First-principles data

r²SCAN gives CsYZnSe3 [Cmcm] a highest vibration at Γ, without the longitudinal shift of 238 cm⁻¹.

r²SCAN predicts that Li4Cl [I4_1/amd] has a volume of 20 Å³ per atom.

HSE predicts that GeSiCl [P-3m1] has a computed band gap of 1.8 eV.

In experiments on Nb2O5 (H, P2/m), the highest zone-centre phonon is 995 cm⁻¹ (298 K). GGA-PBEsol gives niobium pentoxide (Nb2O5) [Cm] (remark: without LO-TO splitting) a top optical phonon of 992 cm⁻¹.

r2SCAN+rVV10 gives AgAuBr4 [Ibam] a density of 5.82 g/cm³ and a cohesive energy of 2.41 eV/atom.

Boltzmann equation in r2SCAN+rVV10 gives RbSrBi [Pnma] a mean lattice thermal conductivity in r2SCAN with dispersion forces at 300 K of 0.97 W/(m K).

r²SCAN gives BaMg2Ge2 [I4/mmm] a redness a* less yellowness b* of 2.

r2SCAN+rVV10 gives CsHgScSe3 [Cmcm] a density of 5.86 g/cm³, an energy above competing phases of 40 meV/atom and a cohesive energy of 3.63 eV/atom.

HSE gives W2PSe4Cl3 [R3] a computed band gap of 2.0 eV.

LDA gives Cu4Zn3Ga [Im-3m] (compare: elements) a volume in LDA of 11.96 Å³ per atom and a formation energy in LDA of -0.107 eV per atom.

r2SCAN+rVV10 gives potassium disilicate (K2Si2O5) [P6_3] an energy above competing phases of 22 meV/atom.

r²SCAN predicts that pyrite-type zinc disulfide has a net moment of 0.0 μB per atom.